Simulation summary

monoclinic zirconium oxide, Ta_Zr-Sr_Zr associate, charge 0, spin 1/2, about C1 symmetry, nucleus: Zr with 7 O at 1.98 to 2.47 Å, 2.1 Å from the atom with the most spin
functional: DFT-HSE06
remark: this charge is never the stable one; the isotropic part is numerically unsure by about 3 MHz; the isotropic part lacks core polarization
principal ⁹¹Zr hyperfine value (smallest in size): 14.1 MHz
principal ⁹¹Zr hyperfine value (middle in size): 16.2 MHz
principal ⁹¹Zr hyperfine value (largest in size): 17.6 MHz